DFT results

BaSr2Zr2PbO9 (space group P3m1, No. 156) by GGA-PBEsol => formation enthalpy -2.8 eV atom⁻¹
Ga2S2Te (space group R-3m), sheet, 1 layer by HSE06+D3(BJ) (remark: doubtful: it includes the strain energy of another functional's geometry) => formation enthalpy -0.5 eV atom⁻¹
Sc3ZnGa3Ge2 (space group P-62m, No. 189) by HSE06 (remark: doubtful: it includes the strain energy of another functional's geometry) => formation enthalpy -0.6 eV atom⁻¹
LaYFe2CSi2 (space group Cm, No. 8) by HSE06 => formation enthalpy -0.3 eV atom⁻¹